alpha-Sb2Te3, Hf replacing Sb / DD-RSH-CAM / distance from the Hf atom to its nearest neighbour, Te (charge +1) 2.90 Å / displacement of the Hf atom from the lattice site (charge +1) 0.21 Å